Computed values

r2SCAN+rVV10 run on SrPbS₂ in R3̄m, #166 finished: E_form = -1.57 eV atom⁻¹